Calculated properties

the gas-phase dissociation In(SiMe3)Cl2⁺ → InCl2 + SiMe3⁺ was studied in ωB97M-V//ωB97X-D3(BJ) (remark: not checked against measurements), where its 0 K dissociation energy equals 0.29 eV.
Within ωB97M-V//ωB97X-D3(BJ), Br⁺ loss from the rearranged gas-phase AsOBr₂⁺ ion to give AsOBr (remark: not checked against measurements) is found to have a 0 K dissociation energy of 3.54 eV.